formula  method  remark  on-terrace surface-diffusion hopping rate per path at 250 °C [s⁻¹]  on-terrace surface-diffusion hopping rate per path at 400 °C [s⁻¹]
Cu/Cu(111), single adatom at a B-type step with alternating Cu and Si edge atoms  transition-state theory on PBEsol with r²SCAN+rVV10's prefactor  the same calculation in r2SCAN+rVV10 missed its lab check on barriers; the added element's arrangement is assumed; only a scale, as the barrier is under 3 kT  2.1e+11  3.6e+11